First-principles data

At the DFT-HSE06 level, CsCuHfTe₂S in Cmcm shows a computed VBM–CBM gap of 0.64 eV. According to DFT-PBE, ScTaB4 in Pmmm has a computed VBM–CBM gap of 0.00 eV. According to DFT-HSE06, NaMg₄BN₄ in R-3m has a computed VBM–CBM gap of 2.02 eV. According to DFT-r2SCAN, LiPt₂Zn in I4/mmm has a computed VBM–CBM gap of 0.00 eV. According to DFT-HSE06, Cs₃BP₂ in R-3m has a computed VBM–CBM gap of 2.45 eV. According to DFT-HSE06, Rb₂MgHfS₄ in I-42m has a computed VBM–CBM gap of 3.95 eV. At the DFT-HSE06 level, Rb₂NaLuBr₆ in P2₁/c shows a computed VBM–CBM gap of 5.58 eV. At the DFT-HSE06 level, YAc₂AlO₆ in R-3 shows a computed VBM–CBM gap of 6.27 eV. At the DFT-HSE06 level, BiCdSe₂I in C2/m shows a computed VBM–CBM gap of 2.02 eV. According to DD-r2SCANH with spin-orbit coupling, Lu₂HfO₄S in Cmc2₁ has a computed VBM–CBM gap of 5.40 eV. According to DFT-HSE06, SiAs₂O₄ in P4₂/m has a computed VBM–CBM gap of 2.54 eV. At the DFT-PBE level, LaCd2 in P6/mmm shows a computed VBM–CBM gap of 0.00 eV. At the DFT-r2SCAN level, Ti3Fe9Si4 in R-3m shows a computed VBM–CBM gap of 0.00 eV. According to DFT-HSE06, Ba2BiInS5 in Cmc21 has a computed VBM–CBM gap of 2.27 eV. In experiments on Ba2BiInS5 (Cmc21), the optical gap is 1.55 eV (powder, 298 K, diffuse reflectance). At the DFT-HSE06 level, Li2Mg(CO3)2 in P-1 shows a computed VBM–CBM gap of 7.19 eV. According to HSE06+D3, LiRuWO6 in Pbcn has a computed VBM–CBM gap of 1.85 eV.